Calculated properties

AM05 predicts that cubic SrSnO3 (Pm-3m) has a conduction-band effective mass of 0.20 m0. r2SCAN+SOC gives tetragonal YRu2P2 (I4/mmm, No. 139) a N(E) within ~0.2 eV of E_F of 0.344 states/eV per atom. PBE+U gives Eu2Ru3Ge2Si3 (Ibam) a largest local spin magnetic moment μ_spin of 6.660 Bohr magnetons. DFT (LDA) predicts that trigonal NbMo2S3Se3 (P3m1, No. 156) (remark: doubtful: it includes the strain energy of another functional's geometry) has an E_f of -0.97 eV per atom.